With HSE06-D3(BJ)//r2SCAN+rVV10, we obtain for the reaction [C2H5O]* + MoCl5 → Cl* + [C2H5O]MoCl4 at a full inhibitor layer of ethanol (bound by EtOH + OH* → C2H5O* + H2O; 5.6 per nm²), less one molecule per cell, on Cu<sub>2</sub>O(100) surface bearing 5.6 bridging OH groups per nm², representing the native oxide of copper (lateral cell area: 1.43 nm²) (remark: not checked against measurements; other bonds change too) a reaction energy (from the separated reactants to the separated products) of -0.98 eV.